At the LAK ΔSCF on r2SCAN geometries level, a Ga atom (neighbours O at 1.86, 1.88 and 1.89 Å; H at 1.62 Å; nearest metal Zn at 2.93 Å; 1.62 Å from the defect) at an O vacancy holding two H (charge 0; as two H on metals; the missing O was bonded to 1 Ga and 3 Zn; nearest metals Ga at 1.8 Å, Zn at 2.1 Å, Zn at 2.2 Å, Zn at 3.1 Å and Zn at 3.2 Å) in amorphous Ga-Zn-O with Ga:Zn = 1:2 (remark: not checked against measurements; a learned potential made the glass; includes a lasting rearrangement of the glass) shows a Ga 2p core-level shift (CLS) from the mean Ga binding energy in the pristine film of 0.56 eV.
According to HSE06 on r2SCAN geometries, an extra Ag atom in hydrogenated amorphous silicon nitride (SiN:H) with 20% H (charge +2, Fermi level at mid-gap, mean over cells' lowest sites) (remark: not checked against measurements; the glass is a bond-switching model; charge or spin leaves the guest in some cells; the glass settled further in some cells; the guest binds to a flaw of the glass in some cells) has a solution energy relative to a free Ag atom of 1.64 eV.